Calculated properties

According to r2SCAN ΔSCF, C on Al's site in wurtzite AlN (P63mc) (charge +1, atom: Al with 4 N at 1.86 to 2.00 Å, 3.1 Å from the defect) (remark: such values missed their lab check, which had only other elements) has an Al 2p binding energy shift with respect to the pristine bulk of 0.67 eV, an Al 2p initial-state CLS vs. defect-free bulk of 0.71 eV and a ΔE_B(Al 2p) due to final-state effects (vs. the pristine host) of -0.04 eV.
According to r2SCAN-D4//ωB97X-D3(BJ), the gas-phase dissociation FeCl(CO)3 → FeCl(CO)2 + CO (remark: not checked against measurements; a ground state's spin is unsure) has a ΔE_diss(0 K) of 1.26 eV.
At the B2GP-PLYP-D3(BJ)//ωB97X-D3(BJ) level, the gas-phase dissociation BMe2(AsH3) → BMe2 + AsH3 (remark: not checked against measurements; the neutral has a lower form) shows a ΔE_diss(0 K) of 0.47 eV.
At the RPBE on r2SCAN+rVV10 geometries level, an Re adatom on suspended graphene with a double vacancy in which 4 of the edge carbons are substituted by O (remark: the same calculation in r2SCAN+rVV10 missed its lab check; a second code binds it more weakly; a lower state that displaces an atom of the sheet isn't counted) shows a binding strength at the deepest site, measured from the isolated atom (positive if bound) of 1.66 eV.